Calculations on the (001) surface of PaCl4 (I41/amd) (7.5 Å film) with r2SCAN yield an electron affinity of 5.0 eV.
Calculations on the (112̄0) BaRuPtO₆ surface (P312) (film thickness 7.9 Å) with HSE06 yield an electron affinity of 5.0 eV.
With optB86b-vdW, we obtain for the (100) surface of CaTi2WO8 (C2/m) (10.5 Å film) an electron affinity of 5.1 eV.
With HSE12, we obtain for a two-dimensional crystal of SnTeS₄ (C2/m) (number of layers: 3) an electron affinity of 4.8 eV.
Calculations on the (1 1 0) RbCdGeAs₂ surface (P1̄) (film thickness 12.5 Å) with LDA yield an electron affinity of 3.1 eV.
Calculations on the (0 1 0) ordered Si₀.₅Ge₀.₅ surface (Cm) (slab thickness 7.9 Å, H-passivated) with LDA yield an electron affinity of 3.4 eV.
Calculations on a neutral Hf-on-Zr antisite defect in a sheet of ordered Hf₀.₆Zr₀.₄Se₂ (supercell of 30 atoms) with optB86b-vdW yield an electron affinity of 5.2 eV.
Calculations on the (1 0 1) BaIn₂Te₄ surface (P4/nbm) (film thickness 13.6 Å) with HSE12 yield an electron affinity of 3.8 eV.
With HSE06+D3, we obtain for a two-dimensional crystal of Te₂As₂S (R3̄m) (number of layers: 2) an electron affinity of 3.9 eV.
With r2SCAN, we obtain for the (100) surface of Cu2InAlTe4 (I-42m) (12.2 Å film) an electron affinity of 3.9 eV.
Calculations on the (0 1 0) ordered CuTe₀.₅Se₁.₅ surface (Cc) (film thickness 17.1 Å) with PBEsol yield an electron affinity of 4.4 eV.
Calculations on the (1 0 1) MgGa₂Te₄ surface (I4̄2m) (film thickness 16.1 Å) with PBEsol yield an electron affinity of 4.3 eV.
With HSE06, we obtain for a two-dimensional crystal of SnGeO₃ (R3̄) (1-layer-thick film) an electron affinity of 1.5 eV.
With PBEsol, we obtain for the (001) surface of Mg2NF (I41/amd) (7.5 Å film) an electron affinity of 2.4 eV.
With r²SCAN+D4, we obtain for a two-dimensional crystal of LaI₃ (Cmcm) (number of layers: 2) an electron affinity of 3.9 eV.
Calculations on the (0 1 0) SrAuP surface (Cmc2₁) (film thickness 11.5 Å) with HSE06 yield an electron affinity of 3.7 eV.